DFT results

[r2SCAN on HSE06 geometries] HfZrO4 (Pc), Ga on Hf's site next to Si on Hf's site, polar orthorhombic phase, Hf and Zr in alternate (001) planes, charge 0, spin 1/2, about C1 symmetry, nucleus: O with 1 Ga at 1.89 Å, 1 Zr at 2.15 Å and 1 Hf at 2.22 Å, 2.99 Å from the atom with the most spin (remark: a lower, rearranged state exists): ¹⁷O NQCC = -3.83 MHz, Voronoi spin population of the atom = 0.021 electrons
[PBEsol on HSE06 geometries] sapphire (Al2O3), C–La defect pair (C_Al–La_Al), charge +2, spin 1/2, about C1 symmetry, nucleus: O with 3 Al at 1.79 to 1.98 Å, 2.08 Å from the atom with the most spin (remark: the sign means little, as η is near 1): ¹⁷O NQCC = 6.25 MHz
[HSE06] baddeleyite-type HfO2, Al–Cu defect pair (Al_Hf–Cu_i), charge -1, spin 1/2, about C1 symmetry, nucleus: O with 1 Al at 1.89 Å, 1 Cu at 1.95 Å and 2 Hf at 2.12 to 2.16 Å, 1.95 Å from the atom with the most spin (remark: this charge is never the stable one; the sign means little, as η is near 1): ¹⁷O NQCC = -1.87 MHz, η = 0.94
[r2SCAN on HSE06 geometries] baddeleyite (O2Zr), Cr atom occupying a Zr lattice site, charge -2, spin 2, about C1 symmetry, nucleus: O with 3 Zr at 2.06 to 2.18 Å, 2.8 Å from the atom with the most spin: ¹⁷O NQCC = 0.67 MHz, Voronoi spin population of the atom = 0.025 electrons
[DD-PBE0 on HSE06 geometries] zircon-type HfO4Si, F–vacancy defect pair (F_O–V_Hf), charge 0, spin 1/2, about C1 symmetry, nucleus: O with 1 Si at 1.61 Å and 2 Hf at 2.13 to 2.27 Å, 2.73 Å from the atom with the most spin (remark: this charge is never the stable one; the sign means little, as η is near 1): ¹⁷O NQCC = -2.80 MHz
[r2SCAN on HSE06 geometries] zircon (O4SiZr), La–H defect pair (La_Zr–H_i), charge -1, spin 1/2, about C1 symmetry, nucleus: O with 1 Si at 1.61 Å and 2 Zr at 2.18 to 2.21 Å, 2.21 Å from the atom with the most spin (remark: this charge is never the stable one): ¹⁷O NQCC = -2.52 MHz, Voronoi spin population of the atom = 0.042 electrons
[r2SCAN on HSE06 geometries] wurtzite OZn, Cu–Li defect pair (Cu_Zn–Li_Zn), charge 0, spin 1, about Cs symmetry, nucleus: O with 1 Cu at 1.92 Å and 3 Zn at 1.98 to 2.00 Å, 1.92 Å from the atom with the most spin: ¹⁷O NQCC = 1.29 MHz, Voronoi spin population of the atom = 0.105 electrons
[DD-PBE0 on HSE06 geometries] β-Ga2O3 (C2/m), C–Fe defect pair (C_O–Fe_Ga), charge +3, spin 2, on the Ga site with 6 O at a mean 2.00 Å and the O site with 3 Ga at a mean 1.87 Å, about Cs symmetry, nucleus: O with 1 C at 1.29 Å and 1 Ga at 1.96 Å, 2.71 Å from the atom with the most spin, mean of 2 alike (remark: the sign means little, as η is near 1): ¹⁷O NQCC = -7.78 MHz